First-principles data

crystal; space group; case; method; remark; surface formation energy [J/m2]
SrAu2ZnSn(100) surface; I-4m2; 11.0 Å thick film; HISS; doubtful: it includes the strain energy of another functional's geometry; 0.8
SrY2Ni4Ga2; C2/m; (110) surface, 7.6 Å film; HSE06 hybrid DFT; doubtful: it includes the strain energy of another functional's geometry; 1.4
Ag3Cu2(110) surface; P4mm; 8.1 Å thick film; PET-MAD-S 1.6 (machine-learned potential); -; 1.2
Ti3W(001) surface; Cmcm; 6.6 Å thick film; EAM (force field); -; 1.6
La3Rh4Ga2; C2/m; (010) surface, 4.2 Å film; r2SCAN meta-GGA; -; 1.1
Cd3Zn2S3Te2(010) surface; Cm; 8.3 Å thick film; Stillinger-Weber (force field); -; 0.8
CrNi5Zn4(110) surface; P4/mmm; 5.5 Å thick film; r²SCAN+rVV10; doubtful: it includes the strain energy of another functional's geometry; 2.1
Ca8Mg2Rh(001) surface; C2/m; 13.4 Å thick film; HSE06 hybrid DFT; doubtful: it includes the strain energy of another functional's geometry; 0.5
GdAg2(001) surface; I4/mmm; 13.9 Å thick film; MACE-MPA-0 (machine-learned potential); -; 0.9
YbAu2Si2(100) surface; I4/mmm; 8.5 Å thick film; HSE06 hybrid DFT; doubtful: it includes the strain energy of another functional's geometry; 1.0
LaZrCu(001) surface; Cmcm; 12.3 Å thick film; HISS; doubtful: it includes the strain energy of another functional's geometry; 1.3
NbRu3Ge2(110) surface; P4/mmm; 6.3 Å thick film; r²SCAN+D3(BJ)+SOC; -; 2.0
Fe4CoPt3(100) surface; I4/mmm; 7.5 Å thick film; EAM (force field); -; 2.5
RbKC2; Pnma; (010) surface, 14.3 Å film; SCAN+rVV10; doubtful: it includes the strain energy of another functional's geometry; 0.3
InTe; I4/mcm; (101) surface, 5.4 Å film; MACE-MPA-0 (machine-learned potential); -; 0.1
RuPtAl4(11-20) surface; R-3m; 6.2 Å thick film; PET-OMAD-S (machine-learned potential); -; 1.4
In4GaAs5(100) surface; I-4; 9.5 Å thick film; DFT-LDA; doubtful: it includes the strain energy of another functional's geometry; 0.9
ScCuSe2(11-20) surface; P3m1; 11.7 Å thick film; r²SCAN+SOC; doubtful: it includes the strain energy of another functional's geometry; 0.6
V5Ru2Fe; I4/mmm; (100) surface, 4.1 Å film; DFT (PBEsol); -; 2.9
Sr2ScBiO6(11-20) surface; R-3; 8.7 Å thick film; HSEsol; doubtful: it includes the strain energy of another functional's geometry; 1.2
CrRu2(10-10) surface; P63/mmc; 7.1 Å thick film; DFT-LDA; doubtful: it includes the strain energy of another functional's geometry; 3.6
KAuC2(110) surface; P4/mmm; 6.0 Å thick film; PET-OMAD-S (machine-learned potential); -; 0.1
Cd2HgTe3(010) surface; Cc; 13.8 Å thick film; Stillinger-Weber (force field); -; 0.5
LaPtAl(001) surface; Pnma; 11.7 Å thick film; HSE06 hybrid DFT; doubtful: it includes the strain energy of another functional's geometry; 1.3
Nb8In(100) surface; I4/mmm; 4.9 Å thick film; DFT (PBEsol); -; 2.8
SrAu2AgZn2(11-20) surface; P-3m1; 8.9 Å thick film; r2SCAN meta-GGA; -; 0.9
Sc4RuPd3(110) surface; P4/mmm; 9.1 Å thick film; SevenNet-0 (machine-learned potential); -; 1.1
CoNiSn4(11-20) surface; R-3m; 4.3 Å thick film; PET-OMat-S (machine-learned potential); -; 0.7
CsGaBiH(11-20) surface; P3m1; 13.6 Å thick film; HISS; doubtful: it includes the strain energy of another functional's geometry; 0.3
SrBi2O6; P63/mcm; (10-11) surface, 6.6 Å film; PET-OMat-S (machine-learned potential); -; 0.9
SrMgPt2Sn(100) surface; I-4m2; 8.7 Å thick film; PET-MAD-S 1.6 (machine-learned potential); -; 1.0
La3BiSe2(10-10) surface; P-3m1; 15.2 Å thick film; DFT (PBEsol); -; 1.1